First-principles data

At the LAK ΔSCF on r2SCAN geometries level, an In atom (neighbours O at 2.06, 2.09, 2.22, 2.23, 2.26 and 2.26 Å; nearest metal Ga at 3.02 Å; 2.8 Å from the defect) at interstitial H (charge +1; as a hydroxyl; nearest metals Ga at 2.5 Å, Zn at 2.7 Å, Zn at 2.7 Å, In at 2.8 Å and Zn at 2.8 Å) in a-InGaZnO4 (cooling rate 3 K/ps) (remark: not checked against measurements; a learned potential made the glass; without the cell's charged background, about 0.2 eV higher per unit of positive charge) shows an In 3d core-level binding energy shift relative to the In average in the defect-free film of 0.06 eV.